Computed values

a-Si2N2O, one Kr atom, most stable location in one simulation box, center-to-nearest-atom distance in undisturbed glass: 2.52 Å, shortest contact: Kr···O 2.74 Å
functional: r2SCAN+rVV10
remark: not checked against measurements; a learned potential made the glass
solution energy (from the free gas, negative if bound): 0.96 eV
zero-point correction to the solution energy: 0.02 eV

interstitial V in amorphous Ta4N5, largest-void insertion with ionic relaxation, mean of the per-site values
functional: PBEsol on r2SCAN geometries
remark: not checked against measurements; a learned potential made the glass; the glass settled further at some sites
solution energy (against bulk V): -0.48 eV

BPSG with an atomic ratio B:P:Si = 3:2:14 (modeled as Si28B6P4O75), one Ar atom, most stable location in one simulation box, center-to-nearest-atom distance in undisturbed glass: 3.01 Å, shortest contact: Ar···O 3.09 Å
functional: rev-vdW-DF2 on r2SCAN+rVV10 geometries
remark: not checked against measurements; the glass is a bond-switching model
solution energy (from the free gas, negative if bound): -0.18 eV

Al2Cu (space group I4/mcm, tetragonal), P at a vacancy trap on the Cu sublattice, P coordinated by 2 Cu and 8 Al, vacancy formation energy included, P referenced to P2 gas and removed Cu to elemental Cu
functional: PBEsol on rescaled r2SCAN geometries
remark: not checked against measurements
solution energy (without zero-point energy): -0.40 eV
solution energy (with zero-point energy from r2SCAN): -0.39 eV

extra Ca atom in OSG (SiCOH) in which one quarter of the bridges are CH2, defect charge +1, E_F at mid-gap, mean over cells (lowest-energy site in each)
functional: DD-PBE0 on r2SCAN geometries
remark: not checked against measurements; the glass is a bond-switching model
solution energy (against a free Ca atom): -1.84 eV

TaSi2 (space group P6222), Co on Ta's site, rich limits set by the pure elements or spontaneous vacancies, ignoring other compounds
functional: optB86b-vdW on r2SCAN geometries
remark: not checked against measurements
solution energy (Ta-rich, Co from bulk Co): 1.90 eV
solution energy (Si-rich, Co from bulk Co): 0.54 eV

an extra Ru atom in amorphous GeSe2, charge +1, Fermi level at mid-gap, mean over cells' lowest sites
functional: DFT-r2SCAN
remark: not checked against measurements; a learned potential made the glass; the guest binds to a flaw of the glass in some cells; an electronic state is unsure
solution energy (against bulk Ru): 0.03 eV
solution energy (against a free Ru atom): -6.24 eV

RuAl (space group Pm-3m), interstitial Cl, most stable site, Cl next to 2 Al and 4 Ru, Cl taken from HCl with release of H2
functional: DFT-r2SCAN
remark: not checked against measurements
solution energy (without zero-point energy): 5.59 eV
solution energy (with zero-point energy): 5.62 eV

TiN (space group Fm-3m, cubic), Cl at a vacancy trap on the N sublattice, Cl coordinated by 6 Ti and 12 N, vacancy formation energy included, Cl referenced to Cl2 gas and removed N to elemental N
functional: DFT-r2SCAN
remark: not checked against measurements
solution energy (without zero-point energy): 4.47 eV
solution energy (with zero-point energy): 4.52 eV

interstitial Cu in amorphous Hf2Si2O5N2, defect charge -1, E_F at mid-gap, mean over cells (lowest-energy site in each)
functional: DFT-r2SCAN
remark: not checked against measurements; a learned potential made the glass
solution energy (against bulk Cu): 2.35 eV
solution energy (against a free Cu atom): -1.55 eV

TiSi2 (space group Fddd), O trapped at a vacancy of Si, O next to 1 Si and 2 Ti, including the vacancy's formation, O taken from H2O with release of H2, removed Si referred to the pure element
functional: r2SCAN+rVV10 on rescaled r2SCAN geometries
remark: not checked against measurements
solution energy (without zero-point energy): 1.91 eV
solution energy (with zero-point energy from r2SCAN): 1.69 eV

a-SiO2, one NH3 molecule, most stable location in one simulation box, center-to-nearest-atom distance in undisturbed glass: 2.48 Å, shortest contact: N···Si 2.02 Å
functional: r2SCAN on r2SCAN+rVV10 geometries
remark: not checked against measurements; a learned potential made the glass
solution energy (from the free gas, negative if bound): -0.63 eV

interstitial Si in amorphous WSi2, largest-void insertion with ionic relaxation, mean of the per-site values
functional: PBEsol on r2SCAN geometries
remark: not checked against measurements; a learned potential made the glass
solution energy (against bulk Si): 0.08 eV

interstitial Tl in amorphous SiO2, defect charge +3, E_F at mid-gap, mean over cells (lowest-energy site in each)
functional: PBEsol on r2SCAN geometries
remark: not checked against measurements; a learned potential made the glass
solution energy (against bulk Tl): 8.70 eV
solution energy (against a free Tl atom): 6.32 eV

Si27C18O45H54 model of organosilicate glass (SiCOH) with a methyl-to-silicon ratio of 2:3, one CH4 molecule, lowest-energy site in one cell, centered 2.85 Å from the nearest atom of the pristine glass, shortest H–H contact 2.64 Å
functional: r2SCAN on r2SCAN+rVV10 geometries
remark: not checked against measurements; the glass is a bond-switching model
solution energy (from the free gas, negative if bound): -0.09 eV

W (space group Im-3m, cubic), point defect N_i, ground-state configuration, N adjacent to 6 W, N2 gas as the N reservoir
functional: PBEsol on rescaled r2SCAN geometries
remark: the same calculation in r2SCAN missed its lab check on heats of solution
solution energy (without zero-point energy): 1.15 eV
solution energy (with zero-point energy from r2SCAN): 1.18 eV

a-Ta2O5, one H2O molecule, most stable location in one simulation box, center-to-nearest-atom distance in undisturbed glass: 1.84 Å, shortest contact: H···O 1.55 Å
functional: PBE0-D3(BJ) on r2SCAN+rVV10 geometries
remark: not checked against measurements; a learned potential made the glass; bonds of the glass change; for the intact gas, which may also react with the glass
solution energy (from the free gas, negative if bound): -0.90 eV

ZrN (space group Fm-3m, cubic), point defect W_i
functional: DFT-r2SCAN
remark: not checked against measurements
solution energy (against bulk W): 10.73 eV

CoSi2 (space group Fm-3m, cubic), point defect Mn_Co
functional: PBEsol on r2SCAN geometries
remark: not checked against measurements
solution energy (against bulk Mn and bulk Co): 1.51 eV

Al3Ti (space group I4/mmm, tetragonal), point defect Mg_Ti, Δμ_i ≤ 0 and vacancy E_f ≥ 0 as the only bounds on the rich limits, no limits from other compounds
functional: PBEsol on r2SCAN geometries
remark: not checked against measurements
solution energy (Ti-rich, Mg from bulk Mg): 2.06 eV
solution energy (Al-rich, Mg from bulk Mg): 0.44 eV